polar dissociation of an isolated SeO2F2 molecule to SeOF2⁺ and O⁻ by electron impact by PBE0-D3(BJ)//ωB97X-D3(BJ) (remark: not checked against measurements) → thermochemical threshold Eth(0 K) 12.47 eV
elemental silver (space group Fm-3m, no. 225), off-center O on the Ag site by RPBE + defect scattering theory → dilute-limit defect resistivity per at.% 7.26 μΩ cm per at.%
H-terminated Si0.5Ge0.5(100)-(2×1) surface with one H per dimer atom, etch step (*Ge)(*GeH)(*Si)SiF + HF(g) + H2O(g) → (*Ge)(*Si)SiF2 + *GeH2 + H2O(g) (HF breaking the Si-Ge dimer bond, with H2O as the proton's relay), 1.22 nm² cell, Si site starting with bonds of 1.61 Å to F, 2.36 Å to another Si, and 2.39 and 2.45 Å to Ge by HSE06-D3(BJ)//r2SCAN+rVV10 (remark: r2SCAN+rVV10 missed its lab check on barriers; a higher saddle may lie on the way; a lower path may exist; one random arrangement of the alloy; the saddle covers only a later part of the step) → Ea from the adsorbed state 0.93 eV, relative energy of the transition state, with the separated reactants as zero 0.14 eV
amorphous phase of SiO2, reaction Si-O + H2O → Si-OH + H-O of one molecule with one Si-O bond, breaking one 1.63 Å bond, chosen for its low saddle-point energy, between an attacked Si with 4 O ligands and a leaving O linking 2 Si at an angle of 117° by rev-vdW-DF2 on r2SCAN+rVV10 geometries (remark: barely checked against measurements; a learned potential made the glass; probably about 0.2 eV too low, to judge by coupled cluster on molecules; the attacked bond doesn't fully break) → energy of the activated complex relative to the free gas and the bare glass 0.37 eV, barrier height from the molecule's lowest-energy configuration adjacent to the bond 0.70 eV
reaction Ru(C6H6)(chd)* + O* → Ru(cyclo[CCHCHCHCHCH])(chd)* + OH* on Ru(10-15), chd: 1,3-cyclohexadiene by RPBE//rev-vdW-DF2 → activation energy Ea (reference: reactants adsorbed separately) 1.36 eV
zinc(II) oxide, Li atom occupying a Zn lattice site, 1E20 defects/cc, defect charge -1, free-carrier scattering off by HSE06 (partly with r2SCAN force constants) + T-matrix and Boltzmann transport (remark: the same calculation in r2SCAN missed its lab check on dopants that give free carriers; the longest shear waves are probably too slow) → average phonon-defect scattering rate at 0.5 THz due to the mass difference only 0.0084 ns⁻¹, average phonon-defect scattering rate at 1 THz due to the mass difference only 0.12 ns⁻¹
a-Al2O3 (7.2 OH/nm²), reaction O-H* + SiMe2(nOct)(NMe2) → O-SiMe2(nOct)* + HNMe2 (SiMe2(nOct)(NMe2) = (dimethylamino)dimethyl(octyl)silane), 2.22 nm² supercell, gas pressure 10 Pa by transition-state theory on rev-vdW-DF2//r2SCAN+rVV10 (remark: this method missed its lab check on sticking probabilities; a lower path may exist; crowded by its periodic images; one patch of a glass that a learned potential made; the slab has a lower form) → log10 of the site-normalised net rate (s⁻¹) at 150 °C, parallel reactions not considered -2.1, log10 of the site-normalised net rate (s⁻¹) at 250 °C, parallel reactions not considered -2.7, log10 of the site-normalised net rate (s⁻¹) at 350 °C, parallel reactions not considered -3.2, log10 of the site-normalised net rate (s⁻¹) at 450 °C, parallel reactions not considered -3.5
amorphous indium-gallium oxide (1:5 In:Ga), O atom (bonded to 1 In and 2 Ga; 2.96 Å from the defect) at an O vacancy holding two H (charge +2; as one H on metal and a hydroxyl; the missing O was bonded to 1 In and 3 Ga; nearest metals Ga at 1.9 Å, Ga at 2.2 Å, Ga at 2.3 Å, In at 2.5 Å and Ga at 3.6 Å) by r²SCAN (remark: not checked against measurements; a learned potential made the glass; without the cell's charged background, about 0.2 eV higher per unit of positive charge; with the core hole its sign may differ) → O 1s binding energy shift in the initial-state approximation, relative to the O mean in the pristine film 0.96 eV, defect-induced initial-state shift in the O 1s binding energy of the same atom 0.33 eV
IGZO (space group P2/m, no. 10), S atom occupying an O lattice site, Ga and Zn ordered in rows, charge +1, spin 1/2, on the O site with 2 Ga and 2 Zn at a mean 2.03 Å, about Cs symmetry, nucleus: O with 1 Ga at 1.87 Å and 2 Zn at 1.99 to 2.00 Å, 2.78 Å from the atom with the most spin, mean of 2 alike by PBEsol on HSE06 geometries (remark: this charge is never the stable one) → ¹⁷O isotropic hyperfine coupling constant -20.5 MHz, b(¹⁷O) in A∥ = a + 2b -14.0 MHz, ¹⁷O quadrupole coupling constant 3.54 MHz, ∫(ρ↑ − ρ↓) dV over the atom's Voronoi cell 0.087 electrons
bare NiSi(010), in the setting Pnma, whose b is the shortest axis, surface Ni atom (bonded to 5 Si; 0.1 Å below the surface's top heavy atom; one of 4 alike) by RPBE ΔSCF on r2SCAN+rVV10 geometries (remark: its lab check passed, but had no case like this; the thin slab distorts; the surface is metastable, as it has a lower form; its calibration, in a metal, may not carry over) → Ni 2p3/2 XPS peak position on a Fermi-referenced binding-energy scale calibrated with one measured line 852.80 eV
the reaction BHCl2* → BHCl* + Cl* on Mo(321) by optB88-vdW//rev-vdW-DF2 (remark: the same calculation in rev-vdW-DF2 missed its lab check) → forward barrier Ea,fwd, referenced to the adsorbed reactant 0.05 eV, apparent activation energy relative to the gas-phase reactant -2.35 eV
4H-silicon carbide, Na atom occupying a Si lattice site, 4H, Si(k) site, q = -3, defect concentration 1×10²⁰ cm⁻³, free-carrier scattering neglected, directionally averaged by r2SCAN + T-matrix and Boltzmann transport (remark: this method missed its lab check on dopants that give free carriers; the defect's scattering is probably a little low) → κL (300 K, boundary MFP 20 nm) 24.3 W/m·K, κL (300 K, boundary MFP 100 nm) 51.9 W/m·K, κL (300 K, boundary MFP 1000 nm) 103 W/m·K
TiO2 in its rutile form, (101) epitaxial film at a biaxial misfit strain of -0.5%, P21/c phase by r2SCAN+rVV10 (remark: not checked against measurements) → O-projected weight of the valence band edge 0.97, Ti contribution to the conduction band minimum 0.97
CuZr2S4 (space group Fd-3m, no. 227), r2SCAN-optimized geometry by HSE → G/A (ballistic) across (001) 0.315 ×10¹⁵ S/m², G/A (ballistic) across (110) 0.338 ×10¹⁵ S/m², G/A (ballistic) across (111) 0.348 ×10¹⁵ S/m²
amorphous In-Ga-Zn-O (In:Ga:Zn = 4:2:3), O atom (bonded to 2 In and 1 Ga; 2.78 Å from the defect) at an O vacancy holding one H (charge +1; as H on metal; the missing O was bonded to 3 In and 1 Zn; nearest metals In at 1.9 Å, Zn at 2.0 Å, In at 2.5 Å, In at 3.1 Å and Zn at 3.5 Å) by r²SCAN (remark: not checked against measurements; a learned potential made the glass; without the cell's charged background, about 0.2 eV higher per unit of positive charge; with the core hole its sign may differ) → O 1s binding energy shift in the initial-state approximation, relative to the O mean in the pristine film 0.19 eV, defect-induced initial-state shift in the O 1s binding energy of the same atom 0.21 eV
surface reaction Ti(NH)Br4(ads) → Ti(HBr)NBr3(ads) on TiN(100) with N/Ti termination by optB88-vdW//rev-vdW-DF2 (remark: the same calculation in rev-vdW-DF2 missed its lab check; no saddle was found on the path) → proposed-path barrier height above the adsorbed initial state 1.41 eV
free pair of neutral helium and bromine atoms, lowest-lying state found, central collision (b = 0), energy in the centre-of-mass frame by scalar-relativistic MP2 (remark: not checked against measurements) → internuclear separation at closest approach for E = 1 eV 1.831 Å, internuclear separation at closest approach for E = 3 eV 1.509 Å, internuclear separation at closest approach for E = 10 eV 1.153 Å, internuclear separation at closest approach for E = 30 eV 0.856 Å, internuclear separation at closest approach for E = 100 eV 0.607 Å, internuclear separation at closest approach for E = 300 eV 0.4054 Å
Si(110) slab with H atoms on the remaining surface sites, band of the Si-H stretch of SiH bonded to three Si (3 modes per cell) at the reacting site after the step SiHCl3(g) → SiHCl2* + Cl* (at two bonded surface atoms (bare Si and bare Si)), 1.3 nm² surface cell by r2SCAN+rVV10 (remark: not checked against measurements; this method's intensities are noisy on Si and Ge, and weak ones by twofold or more; the product may have lower forms) → infrared intensity I⊥ (per cell, field perpendicular to the surface plane) 15 km/mol
H-atom loss on electron ionization of gaseous GaH(OH) (products: Ga(OH)⁺ + H + 2 e⁻) by ωB97M-V//ωB97X-D3(BJ) (remark: not checked against measurements) → thermochemical threshold Eth(0 K) 10.62 eV
reaction Ru(chd)(CO)3* → Ru(chd)(CO)2* + CO* on Ru/Si-terminated CsCl-type RuSi(110) precovered with 12.9 Si per nm², 1.7 nm² cell, chd: 1,3-cyclohexadiene by rev-vdW-DF2 (remark: this method missed its lab check on clean surfaces' barriers) → forward barrier Ea,fwd, referenced to the adsorbed reactant 0.89 eV, apparent activation energy relative to the gas-phase reactant 0.17 eV
amorphous In-Zn oxide (In:Zn = 2:1), O atom (bonded to 3 In and 1 Zn at 1.98 to 2.22 Å), defect-free, quenched sample 2 by HSE06 on r2SCAN geometries (remark: such values missed their lab check; a learned potential made the glass) → ¹⁷O quadrupole coupling constant (C_Q) -1.86 MHz
V_O defect in the interface region of a-Al2O3 on a-In3GaZn2O8, 1.7 Å into the amorphous In3GaZn2O8 from interface 2, total charge +1, reaction: H in the O vacancy → the vacancy + H on a nearby anion by r2SCAN + harmonic transition-state theory (remark: one path at one site in one model; only H's modes are counted; no tunnelling; not checked against measurements) → forward H/D kinetic isotope effect at 125 °C 1.8, forward H/D kinetic isotope effect at 400 °C 1.6, ratio of reverse rate constants for H and D, kr(H)/kr(D), at 125 °C 5.0, ratio of reverse rate constants for H and D, kr(H)/kr(D), at 400 °C 2.7
gas-phase EI fragmentation pathway W(CO)3(NH3) + e⁻ → [W(CO)3]⁺ + NH3 + 2e⁻ by B2GP-PLYP-D3(BJ)//ωB97X-D3(BJ) (remark: not checked against measurements) → thermochemical threshold Eth(0 K) 9.90 eV
aqueous [VO2Cl2(OH)]²⁻, trigonal bipyramidal, singlet by B3LYP-D4/C-PCM with no outer waters → shortest V–Cl bond distance 2.411 Å, longest V–Cl bond 2.521 Å, V–O distance (terminal oxo) 1.629 Å, V–OH distance 1.901 Å